SCAN+rVV10 run on Au2In2BiSb (space group P-4m2), +3% isotropic strain within the (001) plane finished: V/N = 25.4 Å³/atom